Simulation summary

MS0 gives SrNi2Cu3 [P6/mmm] an average volume per atom of 14.7 Å3/atom.

HSE06 predicts that chalcopyrite zinc tin nitride [I-42d] (P = 7.5 GPa) has an average volume per atom of 12.9 Å3/atom.

r2SCAN+D4 predicts that AlGa3PAsSb2 [Pm] has an average volume per atom of 24.8 Å3/atom.

r2SCAN gives Rb2TeCl2Br4 [I4/m] an average volume per atom of 33.9 Å3/atom.

AM05 gives AlYZn4 [P6/mmm] an average volume per atom of 17.0 Å3/atom.

r2SCAN predicts that TiCrC [P4/nmm] has an average volume per atom of 10.8 Å3/atom.

PET-OMat-S (machine-learned potential) predicts that MgHg2ZnTe4 [P-4m2] has an average volume per atom of 34.3 Å3/atom.

PBEsol gives Co2HfV [P4/mmm] an average volume per atom of 13.5 Å3/atom.

PET-OMAD-S (machine-learned potential) predicts that AgH [P63/mmc] has an average volume per atom of 9.8 Å3/atom.

r2SCAN+rVV10 predicts that Zr4NiSi [I422] has an average volume per atom of 18.7 Å3/atom.

OFR2 gives Be3ZnTe4 [P-43m] an average volume per atom of 23.7 Å3/atom.

SOGGA11 gives Sc2NiZn [Cmmm] an average volume per atom of 18.5 Å3/atom.